Calculated properties

- Ba2O6SnZr (space group P4/mmm): DFT (r2SCAN) effective mass of electrons 0.33 m0
- AlB2N3 (space group Fmm2): r2SCAN+rVV10 effective mass of electrons 0.64 m0
- MoSe2Te2W (space group P3m1), -0.5% biaxial strain in the (0001) plane: PBE+rVV10L effective mass of electrons 0.44 m0
- AlGaIn3P5 (space group Imm2), +3.6% shear strain between [100] and [010]: LAK effective mass of electrons 0.19 m0